Simulation summary

DLPNO-CCSD(T)/CBS//B3LYP-D4 plus ωB97M-V/SMD solvation predicts that the aqueous cleavage of the Si-Cl bond of Si(OSiH3)(OH)2-Cl (a cluster model of SiO2 with leftover Cl) by water (3 further explicit waters, in pure water, direct path with no adduct) (remark: this method missed its lab check) has a Gibbs free energy of the reactant complex relative to the separated reactants at 25 °C of 10.3 kJ mol⁻¹, a free-energy barrier from the separated reactants for Si–O bond formation and Si–Cl bond cleavage with hydrogen transfer at 25 °C of 45.8 kJ mol⁻¹ and a relative Gibbs energy of the post-reaction complex (25 °C, separated reactants as zero) of -13.8 kJ mol⁻¹.

ωB97M-V/SMD//B3LYP-D4 gives the wet-chemical oxidation of the Ge-Ge bond in a GeH2(OH)-GeH3 cluster representing germanium by aqueous PAA (peracetic acid) (reactants plus 3 explicit H2O, etchant conc. 1 M, multistep oxidative route) (remark: this method missed its lab check) a Gibbs free energy of the reactant complex relative to the separated reactants at 25 °C of 20.5 kJ mol⁻¹, a Gibbs energy change at 25 °C on going from the separated reactants to transition state 1 (Ge-O formation accompanied by 4 H transfers) of 79.1 kJ mol⁻¹, a G_rel of the intermediate (adduct, 25 °C, separated reactants as reference) of 17.1 kJ mol⁻¹ and a relative Gibbs energy of the post-reaction complex (25 °C, separated reactants as zero) of -359.6 kJ mol⁻¹.

ωB97M-V/C-PCM//B3LYP-D4 predicts that aqueous-phase Si–N bond breaking by HF in silicon nitride modeled by the Si(NH2)2(OH)-N(SiH3)2 cluster (3 extra explicit H2O, [etchant] = 1 M, associative pathway) (remark: this method missed its lab check) has a Gibbs free energy of the reactant complex relative to the separated reactants at 25 °C of 3.5 kJ mol⁻¹, a Gibbs free energy change at 25 °C from the separated reactants to transition state 1 (Si-F bond-forming step) of 25.9 kJ mol⁻¹, a relative Gibbs energy of intermediate 1 (adduct, 25 °C, separated reactants = 0) of -26.0 kJ mol⁻¹, a Gibbs free energy of the second transition state (H transfer) relative to the separated reactants at 25 °C of 14.4 kJ mol⁻¹, a Gibbs energy ΔG of the 2nd intermediate (addition complex) relative to the infinitely separated reactants at 25 °C of 17.9 kJ mol⁻¹ and a relative Gibbs energy of TS3 at 25 °C (Si-O bond formation and H transfer, separated reactants = 0) of 23.5 kJ mol⁻¹.

LC-ωPBE-D3(BJ)/SMD//B3LYP-D4 predicts that the aqueous cleavage of the Si-H bond of Si(OSiH3)(SiH3)2-H (a cluster model of silicon's native oxide) by F⁻ (3 further explicit waters, etchant at 1 mol/L, associative path) (remark: this method missed its lab check) has a Gibbs free energy of the reactant complex relative to the separated reactants at 25 °C of 24.7 kJ mol⁻¹, a G_rel of the intermediate (adduct, 25 °C, separated reactants as reference) of 33.9 kJ mol⁻¹, a ΔG‡ of TS2 (Si–H scission with H transfer, 25 °C) measured from the separated reactants of 93.5 kJ mol⁻¹ and a relative Gibbs energy of the post-reaction complex (25 °C, separated reactants as zero) of -31.8 kJ mol⁻¹.

ωB97M-V/C-PCM//B3LYP-D4 gives the aqueous reaction between HF and Si(OH)3-H that breaks the Si–H bond (3 extra explicit H2O, [etchant] = 1 M, associative pathway) (remark: this method missed its lab check) a Gibbs free energy of the reactant complex relative to the separated reactants at 25 °C of 16.7 kJ mol⁻¹, a Gibbs energy change at 25 °C on going from the separated reactants to transition state 1 (Si-F formation accompanied by 2 H transfers) of 61.9 kJ mol⁻¹, a G_rel of the intermediate (adduct, 25 °C, separated reactants as reference) of 54.4 kJ mol⁻¹, a ΔG‡ of TS2 (Si–H scission with H transfer, 25 °C) measured from the separated reactants of 77.9 kJ mol⁻¹ and a relative Gibbs energy of the post-reaction complex (25 °C, separated reactants as zero) of -95.5 kJ mol⁻¹.

LC-ωPBE-D3(BJ)/SMD//B3LYP-D4 predicts that HF attack on Si(CH2SiH3)F2-CH2SiH3 (a cluster representing SiC or SiCO) in water leading to Si–C cleavage (3 extra explicit H2O, [etchant] = 1 M, associative pathway) (remark: this method missed its lab check) has a Gibbs free energy of the reactant complex relative to the separated reactants at 25 °C of 33.6 kJ mol⁻¹, a relative Gibbs energy of TS1 (Si-F bond forming and H transfer, 25 °C, separated reactants taken as zero) of 45.9 kJ mol⁻¹, a G_rel of the intermediate (adduct, 25 °C, separated reactants as reference) of 44.6 kJ mol⁻¹, a Gibbs energy at 25 °C of the second activated complex (Si–C bond scission and 2 hydrogen transfers) taking the separated reactants as zero of 158.2 kJ mol⁻¹ and a relative Gibbs energy of the post-reaction complex (25 °C, separated reactants as zero) of -40.4 kJ mol⁻¹.

ωB97M-V/C-PCM//B3LYP-D4 gives aqueous-phase scission of the indium–phosphorus bond in InCl2(H2O)-PH2 (a molecular model for InP) by HF (3 additional explicit waters, etchant concentration 1 mol/L, via initial coordination of the entering group to the metal) (remark: this method missed its lab check; includes the metal's uptake of water; the metal may hold too few waters) a Gibbs free energy of the reactant complex relative to the separated reactants at 25 °C of 7.7 kJ mol⁻¹, a relative Gibbs energy of TS1 (In-F bond forming and H transfer, 25 °C, separated reactants taken as zero) of 28.5 kJ mol⁻¹, a G(first intermediate) − G(separated reactants) at 25 °C (intermediate with the bond intact and a new non-water group on the metal) of 14.9 kJ mol⁻¹, a Gibbs free energy of the second transition state (H transfer) relative to the separated reactants at 25 °C of 65.5 kJ mol⁻¹, a free energy of intermediate 2, with the bond unbroken and a new non-aqua ligand on the metal centre, relative to the isolated reactants at 25 °C of -14.7 kJ mol⁻¹ and a free energy of the third transition state (In-P bond breaking) with respect to the isolated reactants at 25 °C of 7.0 kJ mol⁻¹.

ωB97M-V/C-PCM//B3LYP-D4 predicts that aqueous Si-Si bond breaking by H2O with the aid of 1,2-diaminoethane for silicon modeled as a Si(SiH3)2(OH)-SiH3 cluster (3 extra explicit H2O, [etchant] = 1 M, associative pathway) (remark: this method missed its lab check) has a Gibbs free energy of the reactant complex relative to the separated reactants at 25 °C of 4.9 kJ mol⁻¹, a relative Gibbs energy of TS1 (Si-O bond forming and H transfer, 25 °C, separated reactants taken as zero) of 42.0 kJ mol⁻¹, a relative Gibbs energy of intermediate 1 (adduct, 25 °C, separated reactants = 0) of 27.7 kJ mol⁻¹, a Gibbs energy ΔG of the second TS (silicon–silicon bond cleavage and hydrogen transfer) relative to the separate reactants at 25 °C of 49.0 kJ mol⁻¹, a relative Gibbs energy ΔG of INT2 (bond cleaved, incoming group bound to the central atom, 25 °C, separated reactants as zero) of 23.8 kJ mol⁻¹ and a ΔG(separated reactants → H-transfer TS3) at 25 °C of 38.0 kJ mol⁻¹.

r2SCAN-D4/SMD//B3LYP-D4 gives the aqueous cleavage of the Hf-O bond of HfF3-OSi(OH)3 (a cluster model of a silicate of Hf) by HCl (3 further explicit waters, etchant at 1 mol/L, its parts already together, a path on which the metal first binds the new group) (remark: this method missed its lab check; includes the metal's uptake of water; the metal may hold too few waters; forms with a further bridge, which can be much lower, were left out) a Gibbs free energy of the reactant complex relative to the separated reactants at 25 °C of -59.7 kJ mol⁻¹, a Gibbs free energy change at 25 °C from the separated reactants to transition state 1 (Hf-Cl bond-forming step) of -30.8 kJ mol⁻¹, a G_rel of the intermediate after coordination of a new non-water ligand to the metal and before bond cleavage (25 °C, reference: separated reactants) of -66.1 kJ mol⁻¹, a ΔG of TS2 vs. separated reactants (Hf–O cleavage, 25 °C) of -45.7 kJ mol⁻¹ and a relative Gibbs energy of the post-reaction complex (25 °C, separated reactants as zero) of -67.2 kJ mol⁻¹.

PBE0-D3(BJ)/SMD//B3LYP-D4 gives the aqueous oxidation of the Si-Si bond of Si(SiH3)(SnH3)(OH)-SiH3 (a cluster model of SiGeSn) by H2O2 (3 further explicit waters, etchant at 1 mol/L, one-step oxidation) (remark: this method missed its lab check) a Gibbs free energy of the reactant complex relative to the separated reactants at 25 °C of 14.9 kJ mol⁻¹, a Gibbs energy of the transition state relative to the separated reactants (2 Si-O bonds form, Si-Si breaks, O-O breaks and 4 H transfers, 25 °C) of 118.3 kJ/mol and a relative Gibbs energy of the post-reaction complex (25 °C, separated reactants as zero) of -475.3 kJ mol⁻¹.

r2SCAN-D4/SMD//B3LYP-D4 predicts that attack of OH⁻ in water that cleaves the Si–N bond at the Si(OH)-NH corner of a Si4(NH)6 cage (a model of silicon nitride with the other corners H-capped) (3 extra explicit H2O, [etchant] = 1 M, associative pathway) (remark: this method missed its lab check) has a Gibbs free energy of the reactant complex relative to the separated reactants at 25 °C of -17.4 kJ mol⁻¹, a relative Gibbs energy of TS1 (Si-O bond forming and H transfer, 25 °C, separated reactants taken as zero) of 46.2 kJ mol⁻¹, a G_rel of the intermediate (adduct, 25 °C, separated reactants as reference) of 17.6 kJ mol⁻¹, a relative Gibbs energy of TS2 at 25 °C (Si-N cleavage and 2 H transfers, separated reactants set to zero) of 22.5 kJ mol⁻¹ and a relative Gibbs energy of the post-reaction complex (25 °C, separated reactants as zero) of -109.6 kJ mol⁻¹.

LC-ωPBE-D3(BJ)/SMD//B3LYP-D4 gives the water-induced splitting of the Si–N linkage of Si(NHSiH3)2(OH)-NHSiH3 (a molecular model of silicon nitride) in aqueous media (direct mechanism in pure water, no adduct, 3 extra explicit H2O) (remark: this method missed its lab check) a Gibbs free energy of the reactant complex relative to the separated reactants at 25 °C of 20.0 kJ mol⁻¹, a free energy of activation for Si–O bond formation with Si–N bond cleavage and 3 hydrogen transfers at 25 °C, measured from the isolated reactants of 101.8 kJ mol⁻¹ and a relative Gibbs energy of the post-reaction complex (25 °C, separated reactants as zero) of -13.7 kJ mol⁻¹.

LC-ωPBE-D3(BJ)/SMD//B3LYP-D4 gives F⁻ attack on Si(OH)3-Cl in water with cleavage of the Si–Cl bond (3 extra explicit H2O, [etchant] = 1 M, associative pathway) (remark: this method missed its lab check) a Gibbs free energy of the reactant complex relative to the separated reactants at 25 °C of 9.9 kJ mol⁻¹, a Gibbs free energy change at 25 °C from the separated reactants to transition state 1 (Si-F bond-forming step) of 34.6 kJ mol⁻¹, a G_rel of the intermediate (adduct, 25 °C, separated reactants as reference) of 4.9 kJ mol⁻¹, a ΔG of TS2 vs. separated reactants (Si–Cl cleavage, 25 °C) of 8.8 kJ mol⁻¹ and a relative Gibbs energy of the post-reaction complex (25 °C, separated reactants as zero) of -61.7 kJ mol⁻¹.

ωB97M-V/SMD//B3LYP-D4 predicts that the aqueous Si(OH)3-F + H2O reaction (Si–F cleavage assisted by HF) (3 extra explicit H2O, [etchant] = 1 M, associative pathway) (remark: this method missed its lab check) has a Gibbs free energy of the reactant complex relative to the separated reactants at 25 °C of 19.9 kJ mol⁻¹, a Gibbs energy change at 25 °C on going from the separated reactants to transition state 1 (Si-O formation accompanied by 3 H transfers) of 59.9 kJ mol⁻¹, a G_rel of the intermediate (adduct, 25 °C, separated reactants as reference) of 52.7 kJ mol⁻¹, a ΔG‡ of the second TS (Si–F scission with H transfer, 25 °C) measured from the separated reactants of 75.3 kJ mol⁻¹ and a relative Gibbs energy of the post-reaction complex (25 °C, separated reactants as zero) of 39.9 kJ mol⁻¹.

ωB97M-V/SMD//B3LYP-D4 gives the breaking of the Si-N bond by HF2⁻(aq) in SiN_x modeled as the cluster Si(NH2)3-NHSi(NH2)3 (3 extra explicit H2O, [etchant] = 1 M, associative pathway) (remark: this method missed its lab check) a Gibbs free energy of the reactant complex relative to the separated reactants at 25 °C of 13.0 kJ mol⁻¹, a Gibbs free energy change at 25 °C from the separated reactants to transition state 1 (Si-F bond-forming step) of 25.8 kJ mol⁻¹, a relative Gibbs energy of intermediate 1 (adduct, 25 °C, separated reactants = 0) of -27.6 kJ mol⁻¹, a Gibbs energy ΔG of the 2nd intermediate (addition complex) relative to the infinitely separated reactants at 25 °C of 25.8 kJ mol⁻¹, a ΔG(separated reactants → H-transfer TS3) at 25 °C of 28.8 kJ mol⁻¹ and a relative Gibbs energy of intermediate 3 (adduct, 25 °C, separated reactants = 0) of -0.6 kJ mol⁻¹.

PBE0-D3(BJ)/SMD//B3LYP-D4 gives the aqueous cleavage of the Ge-N bond of Ge(OH)3-NHGeH3 (a cluster model of germanium oxynitride) by HF2⁻ (3 extra explicit H2O, [etchant] = 1 M, associative pathway) (remark: this method missed its lab check) a Gibbs free energy of the reactant complex relative to the separated reactants at 25 °C of 10.7 kJ mol⁻¹, a Gibbs free energy change at 25 °C from the separated reactants to transition state 1 (Ge-F bond-forming step) of 27.4 kJ mol⁻¹, a relative Gibbs energy of intermediate 1 (adduct, 25 °C, separated reactants = 0) of -16.0 kJ mol⁻¹, a ΔG of TS2 vs. separated reactants (Ge–F formation, 25 °C) of 15.9 kJ mol⁻¹, a Gibbs energy ΔG of the 2nd intermediate (addition complex) relative to the infinitely separated reactants at 25 °C of -10.4 kJ mol⁻¹ and a free energy of the third transition state (Ge-N bond breaking) with respect to the isolated reactants at 25 °C of 22.9 kJ mol⁻¹.